DFT results

1. cadmium calcium oxide CdCa₄O₅ in C2/m: DFT-PBEsol V/N 13.5 Å^3/atom
2. Fe₂Co₂Ni intermetallic in I4mm: DFT-PBEsol V/N 10.7 Å^3/atom